{"compound": "intermetallic Hf2Ta3Rh", "space_group": "R-3m, rhombohedral", "method": "PBEsol", "E_form [eV per atom]": -0.28}
{"compound": "Sc2GeS4", "space_group": "R-3m, rhombohedral", "method": "optB86b-vdW", "remark": "doubtful: it includes the strain energy of another functional's geometry", "E_form [eV per atom]": -0.91}
{"compound": "intermetallic W2Cu", "space_group": "P-3m1, trigonal", "method": "BEEF-vdW", "E_form [eV per atom]": 0.33}
{"compound": "intermetallic Ti2Au3Ag", "space_group": "P4mm, tetragonal", "method": "HSE06", "remark": "doubtful: it includes the strain energy of another functional's geometry", "E_form [eV per atom]": -0.33}
{"compound": "intermetallic TiZrCu", "space_group": "I4mm, tetragonal", "method": "LDA", "remark": "doubtful: it includes the strain energy of another functional's geometry", "E_form [eV per atom]": -0.10}
{"compound": "MgSc2HfO6 (magnesium scandium hafnium oxide)", "space_group": "R3, rhombohedral", "method": "r2SCAN+D3(BJ)-ATM", "remark": "doubtful: it includes the strain energy of another functional's geometry", "E_form [eV per atom]": -3.66}
{"compound": "Cs2KAlCl6 (cesium potassium aluminum chloride)", "space_group": "Fm-3m, cubic", "method": "HSE06", "remark": "doubtful: it includes the strain energy of another functional's geometry", "E_form [eV per atom]": -1.96}
{"compound": "NaAuO2", "space_group": "C2/m", "method": "vdW-DF", "E_form [eV per atom]": -0.90}